First-principles data

With HSE06, we obtain for Be on C's site next to a vacancy of C in C (space group Fd-3m) (net spin 0 μB at charge 0 and 1 μB at charge -1) a (-1/0) charge transition level above the VBM of 1.97 eV and a (-1/0) charge transition level below the CBM of 3.32 eV.

With binary-encounter-Bethe (BEB) theory on Hartree-Fock orbitals with an ωB97M-V threshold, we obtain for gaseous CoCp(CO)(NH3) (name: ammine(carbonyl)(cyclopentadienyl)cobalt) (remark: not checked against measurements; a ground state's spin is unsure) a ⟨σ_ion v⟩ for Maxwellian electrons at kT_e = 2 eV of 1.6e-15 m³/s, a ⟨σ_ion v⟩ for Maxwellian electrons at kT_e = 3 eV of 7.6e-15 m³/s and a ⟨σ_ion v⟩ for Maxwellian electrons at kT_e = 5 eV of 3.4e-14 m³/s.

Calculations on a C atom (in C4F4; bonded to F and 2 C) of reacted hexafluorobutadiene (split into C4F4 (on Hf and O) and 2 × F (on Hf)) on pristine monoclinic HfO₂(001) (adsorbate coverage of 0.95 per nm²) with r2SCAN+rVV10 (remark: the surface is metastable, as it has a lower form; other products may be lower) yield a r(C-F) of 1.34 Å, a minimum bond distance r_min(C–C) of 1.34 Å, a largest bonded C–C distance of 1.45 Å and a vertical position with respect to the top non-H surface atom prior to adsorption of 1.5 Å.

With ωB97X-D3(BJ), we obtain for gaseous NiH2(tmeda) (tmeda: tetramethylethylenediamine) a μ of 6.79 D.

With r2SCAN+rVV10, we obtain for a bilayer of GaSe-type GaInSe2 (Se-In-Ga-Se from the bottom) on GaSe-type GaInSe2 (Se-Ga-In-Se from the bottom) in AbbA AccA stacking (atomic planes listed from the bottom, A/B/C for anions and a/b/c for cations) (remark: not checked against measurements) a stacking energy relative to AbbA BaaB of 71.98 meV per unit cell and an interlayer distance between facing atomic planes of 3.847 Å.

With r2SCAN+rVV10, we obtain for the reaction GeH3SiH3(g) → GeH3* + SiH3* (dissociative adsorption) at the two atoms of one dimer (bare Si and bare Si) on silicon (001)-2x1 passivated with chlorine except at the sites involved (simulation cell of area 2.36 nm²) (remark: not checked against measurements) an E_ads before reaction (negative = bound) of -0.79 eV and an energy change on forming the product from the separated reactants of -2.66 eV.

With r2SCAN, we obtain for interstitial Na in amorphous Sc₂O₃ (charge q = +1, average of all cells) (remark: a learned potential made the glass) a Bader net charge qB of Na at the initial site of the migration path of 0.85 e, a net spin moment at the start of migration of 0.0 μ_B, a nearest-neighbor distance of Na in the initial state of migration of 2.15 Å and a strain energy of the glass in the initial state of migration of 0.95 eV.

Calculations on a Zn atom (bonded to 4 O; 3.38 Å from the defect) (the lower in coupling of 2 such) at an O vacancy holding one H (charge +1; as H on metal; the missing O was bonded to 1 Ga and 2 Zn; nearest metals Ga at 1.8 Å, Zn at 1.9 Å, Zn at 2.4 Å, Zn at 3.3 Å and Zn at 3.4 Å) in amorphous Ga-Zn-O with Ga:Zn = 1:2 with LAK on r2SCAN geometries (remark: such values missed their lab check; a learned potential made the glass) yield a C_Q(⁶⁷Zn) of -17.0 MHz.